Calculated properties

| compound | space group | expt. | functional | remark | result |
|---|---|---|---|---|---|
| orthorhombic YLaCd | No. 63 | - | PET-MAD-S 1.6 (machine-learned potential) | - | Voigt–Reuss–Hill shear modulus 19.86 GPa; VRH Young's modulus 50.56 GPa; Poisson's ratio from the Hill-averaged bulk and shear moduli 0.273; vL (polycrystal) 3.194 km s⁻¹; polycrystalline shear wave velocity 1.785 km s⁻¹; Debye temperature derived from elastic moduli 189.9 K |
| tetragonal Ba2LiNTe | No. 123 | - | PET-OMAD-S (machine-learned potential) | - | Voigt–Reuss–Hill shear modulus 33.95 GPa; VRH Young's modulus 79.50 GPa; C11 100.7 GPa; C12 30.55 GPa; C13 7.34 GPa; C33 78.26 GPa |
| tetragonal In2Au4PBi | No. 139 | - | PBEsol | - | Voigt–Reuss–Hill shear modulus 13.04 GPa; VRH Young's modulus 37.29 GPa; Poisson's ratio from the Hill-averaged bulk and shear moduli 0.430 |
| orthorhombic VAlO4 | No. 63 | - | PET-OMAD-S+D3(BJ) (machine-learned potential) | - | Voigt–Reuss–Hill shear modulus 89.74 GPa; VRH Young's modulus 213.3 GPa; highest Γ-point phonon frequency of the simulation cell 976.0 cm-1; Poisson's ratio from the Hill-averaged bulk and shear moduli 0.188; vL (polycrystal) 7.918 km s⁻¹; polycrystalline shear wave velocity 4.906 km s⁻¹ |
| tetragonal CuTbP2 | No. 119 | - | PET-OMat-S (machine-learned potential) | - | Voigt–Reuss–Hill shear modulus 62.08 GPa; VRH Young's modulus 154.1 GPa; C11 183.3 GPa; C12 72.18 GPa; C13 53.06 GPa; C33 173.1 GPa |
| rhombohedral Hg7S5Te2 | No. 160 | - | PET-MAD-S 1.6 (machine-learned potential) | - | Voigt–Reuss–Hill shear modulus 13.56 GPa; VRH Young's modulus 37.16 GPa; C11 71.36 GPa; C12 37.53 GPa; C13 33.07 GPa; C33 78.32 GPa |
| tetragonal GaHf4Si | No. 97 | - | MACE-MPA-0 (machine-learned potential) | - | Voigt–Reuss–Hill shear modulus 72.29 GPa; VRH Young's modulus 184.6 GPa; C11 218.2 GPa; C12 123.6 GPa; C13 88.67 GPa; C33 207.6 GPa |
| GaAlSb2 | P2/m | Al0.5Ga0.5Sb (alloy, F-43m): Knoop hardness 335 kgf/mm² (polycrystal) | PET-OMAD-S (machine-learned potential) | - | Voigt–Reuss–Hill shear modulus 25.58 GPa; VRH Young's modulus 64.85 GPa; Poisson's ratio from the Hill-averaged bulk and shear moduli 0.267; Vickers hardness (empirical model) 3.863 GPa; vL (polycrystal) 4.088 km s⁻¹; polycrystalline shear wave velocity 2.303 km s⁻¹ |
| monoclinic BiAu2In | No. 6 | - | MACE-MPA-0 (machine-learned potential) | doubtful: it relaxed to a cell whose proportions differ from the given one's by over 8% | Voigt–Reuss–Hill shear modulus 9.25 GPa; VRH Young's modulus 26.47 GPa; Poisson's ratio from the Hill-averaged bulk and shear moduli 0.431; vL (polycrystal) 2.461 km s⁻¹; polycrystalline shear wave velocity 0.856 km s⁻¹; Debye temperature derived from elastic moduli 101.0 K |
| tetragonal HfSrSb | No. 139 | - | MACE-MPA-0 (machine-learned potential) | - | Voigt–Reuss–Hill shear modulus 24.70 GPa; VRH Young's modulus 63.63 GPa; C11 79.02 GPa; C12 53.90 GPa; C13 33.25 GPa; C33 62.50 GPa |
| trigonal Hg3SSeTe | No. 156 | - | Stillinger-Weber (force field) | - | Voigt–Reuss–Hill shear modulus 16.79 GPa; VRH Young's modulus 45.37 GPa; C11 72.13 GPa; C12 39.03 GPa; C13 38.14 GPa; C33 82.47 GPa |
| tetragonal Zn2CuZr3 | No. 123 | - | MACE-MPA-0 (machine-learned potential) | - | Voigt–Reuss–Hill shear modulus 39.71 GPa; VRH Young's modulus 105.5 GPa; C11 127.0 GPa; C12 90.99 GPa; C13 90.81 GPa; C33 125.2 GPa |